Calculated properties

According to r²SCAN, TbTm3(PO4)4 in Cm has an electron density of states mass of 3.5 m_e, an effective density of conduction states at 300 K of 1.6e+20 per cm³, a distance to the next conduction band of 0.09 eV, a hole mass of 3.1 m_e, a hole density of states mass of 4.1 m_e and an effective density of valence states at 300 K of 2.1e+20 per cm³.
At the r²SCAN+rVV10 level, BaIn3Bi2 in C2/m shows a resistivity times mean free path along worst axis of 41.1 ×10⁻¹⁶ Ω m².
According to r²SCAN, Sc4RhBi in P21/m has a states at the Fermi level per eV per atom of its element (Sc 3d) of 0.75, a states at the Fermi level per eV per atom of its element (Rh 4d) of 0.21, a states at the Fermi level per eV per atom of its element (Bi 6s) of 0.015 and a states at the Fermi level per eV per atom of its element (Bi 6p) of 0.098.
According to r²SCAN+U, Cs2Fe(SO4)2·2H2O in P-1 has an energy above hull of 3 meV/atom and a density of 3.45 g/cm³.